Computed values

Compound  Symmetry  Case  Method  Remark  Result  observed
tetragonal spinel Mn$_3$O$_4$  -  -  r2SCAN+U+rVV10  -  magnetic moment 0.00 μB per atom  saturation moment per atom = 0.264 μB (body-centred tetragonal)
orthorhombic InLaO$_3$  -  interstitial boron atom  DFT-r2SCAN  -  change of the cell's net moment with one B atom added 0.00 μB  -
Cs2HgSnTe4  I-42m, No. 121  -  the study of doping limits (r2SCAN+rVV10, against HSE06's band edges)  -  n-type doping limit below the conduction-band bottom -0.28 eV  -
CoNi$_2$Se$_4$  C2/m  -  DFT-r2SCAN  -  volume 16.7 Å³ per atom  -
Ga$_2$Mg$_3$S$_6$  R3  -  DFT-r2SCAN  -  computed band gap 2.57 eV  -
In$_3$Sr$_5$  I4/mcm  -  DFT-r2SCAN  -  density 4.09 g/cm³; energy above competing phases 9 meV/atom; cohesive energy 2.48 eV/atom; states at Fermi level 0.72 per eV per atom  -
NiTi$_3$Zn$_2$  P4/mmm  -  r2SCAN+rVV10  -  bulk modulus 134 GPa  -
GaTe$_2$Tm  R$\bar{3}$m  -  DFT-HSE06  4f levels left out  computed band gap 0.11 eV  -
Ge$_{38}$I$_8$NbSb$_7$  R3  -  DFT-r2SCAN  -  electron mass in the lightest direction 1.36 mₑ; electron mass in the heaviest direction 2.27 mₑ; electrons' distance to the next band at their edge 0.06 eV; electrons' least distance to the next band, among the states near their edge 0.00 eV; distance from the electrons' edge to the other spin's 0.00 eV; hole mass in the lightest direction 1.50 mₑ  -
BaO$_4$Y$_2$  Pnma  (001) face  DFT-r2SCAN  -  adsorption energy of H on an anion 0.18 eV  -
Ag$_2$AuGd  Pmmn  -  DFT-r2SCAN  -  formation energy -0.42 eV per atom  -
Cd$_4$Ga$_2$HgSe$_8$  P2  -  DD-RSH-CAM with spin-orbit coupling  -  computed band gap 1.80 eV  -
HfNZr$_4$  P6$_3$/mmc  (10$\bar{1}$1) face  DFT-r2SCAN  -  surface energy 1.89 J/m²  -
RbHf4S8  R-3m  -  r2SCAN+rVV10  -  magnetic moment 0.00 μB per atom  -
Cd$_3$HgMg$_8$S$_{12}$  P1  -  r2SCANh  -  magnetic moment 0.00 μB per atom  -
CaAgIn4  Cmcm  -  DFT-r2SCAN  -  formation energy -0.31 eV per atom  -